With BEEF-vdW, we obtain for ordered BeZnTe1.5S0.5 (Cm, no. 8) a hole mass (harmonic mean over directions) of 0.279 m_e and an energy of mixing from BeZnTe2 and BeZnS2 in the R3m structure of 86.71 meV/atom.

Calculations on TcCs3O4 (I-42m, no. 121) with SG4 (remark: doubtful) yield a hole mass (harmonic mean over directions) of 3.804 m_e.